Task: estimate the RPBE//rev-vdW-DF2 result for the dissociation of adsorbed CH3CCC(CH3)O into adsorbed CH3C(O)CCCH2 and adsorbed H on the Ru/Si-terminated (110) surface of CsCl-type RuSi (remark: not checked against measurements).
Answer: reaction energy E_rxn, non-interacting separate adsorbates 0.58 eV

Q: What does HSE06-D3(BJ)//r2SCAN+rVV10 give for the reaction SiH2(g) + H* → SiH3* (insertion in a surface bond) at a surface Si atom that is rebonded to a step on H-passivated Si(001)-(2×1) with rebonded SB step edges (4.73 nm² slab cell) (remark: not checked against measurements; a structure isn't fully relaxed)?
A: The product energy referenced to the separated reactants is -3.03 eV.